MACE-MPA-0 (machine-learned potential) gives Mg2Pb2Zn3S7 (Cm) a bulk modulus B of 42 GPa.
MACE-MPA-0 (machine-learned potential) gives ScNiO3 (R3c) an average volume per atom of 10.6 Å³ per atom.
PBEsol predicts that Ga₂Al₄AsBi₅ (#156) ((112̄0) plane strained biaxially by -2%) has a calculated VBM–CBM gap of 0.00 eV.
r²SCAN gives Ta₃B₄ (#71) a longest center-to-vertex distance in the Ta coordination polyhedron of 2.546 Å.
PBEsol predicts that ScNa₃Cl₆ (#146) has an average volume per atom of 24.4 Å³ per atom.
BLYP predicts that Ir₂MnTa (#123) (up-up-down spin configuration) (remark: doubtful) has an energy difference ΔE with respect to the FM-initialised solution of 31.19 meV per Mn atom.
r²SCAN+rVV10 gives Fe5Si (P4/mmm) a density of states within about 0.2 eV of the Fermi energy of 0.481 states/eV per atom, a spin polarisation of the electronic states near the Fermi level of -29.50 % and a largest atomic spin magnetic moment of 2.799 Bohr magnetons.
PBEsol predicts that PuNaCO₅ (#194) ((112̄0) plane strained biaxially by +3.6%) has a harmonic average of the effective mass of holes over crystal directions of 9.249 m_e, a largest atomic spin magnetic moment of 2.365 Bohr magnetons, a strain energy of 7.851 meV per atom and an average in-plane stress (tensile positive) of 2.566 GPa.
r²SCAN+rVV10 predicts that Al₄Cu₂Pt (#12) has an average volume per atom of 13.9 Å³ per atom.
RS-DDH predicts that AuRbCs₄O₂Se (#123) has a calculated VBM–CBM gap of 3.23 eV.
M06-2X predicts that GaIn₃As₃P (#8) has a calculated minimum direct energy gap of 3.331 eV and a median of the energy distribution of optical transitions of 7.195 eV.
PBEsol+DMFT predicts that Al₄InFe₇ (#164) has a calculated VBM–CBM gap of 0.00 eV.
rMS-RPBEl predicts that CoUP₂ (#129) has a net spin moment of 0.55 μB per atom.
HSE06 gives Ca4MgCdP2As2 (Cm) (+1% biaxial strain in the (001) plane) a cell parameter a of 16.20 Å, a unit-cell edge length b of 4.274 Å, a lattice parameter c of 7.221 Å, a theoretical density of 3.381 g/cm3, a nearest-neighbor distance averaged over all atoms of 2.737 Å and a distance from phosphorus to the closest atom in its first coordination shell of 2.546 Å.
MACE-MPA-0+D3(BJ) (machine-learned potential) predicts that YSeH (#187) has an average volume per atom of 16.4 Å³ per atom.
MACE-MPA-0 (machine-learned potential) predicts that Ga₃Ru₂Ti₃ (#189) has a wavenumber of the lowest-lying optical phonon at the Brillouin zone centre (negative if imaginary) of 83.95 cm-1.
rVV10 gives VSn4Te10 (P-3m1) (-1% uniaxial strain along [11-20]) an average volume per atom of 31.7 Å³ per atom.
PBEsol gives Pb₂HfMgO₆ (#216) (remark: doubtful) a harmonic average of the effective mass of holes over crystal directions of 1.627 m_e.
PET-OMat-S (machine-learned potential) gives CuBa₂O₃ (#71) ((001)-plane biaxial strain: +3.6%, cell clamped out of plane) a strain energy of 22.34 meV per atom and an average in-plane stress (tensile positive) of 5.097 GPa.
r²SCAN+rVV10+SOC predicts that ZnHg₂BeTe₄ (#115) has a harmonic average of the effective mass of holes over crystal directions of 0.108 m_e.
MS-B86bl gives Hf3Zr3PtSb2 (P-62m) a density of states within about 0.2 eV of the Fermi energy of 0.594 states/eV per atom.
GW (G0W0@HSE06) gives Mo3WO12 (Cm) a calculated VBM–CBM gap of 3.50 eV.
HSE06 predicts that lithium cyanide (LiCN) (#62) (sheared by +2.4% between the [001] and [010] axes) has a calculated VBM–CBM gap of 7.40 eV.
HSE06 predicts that SnPtZr₆ (#200) has a density of states within about 0.2 eV of the Fermi energy of 0.792 states/eV per atom.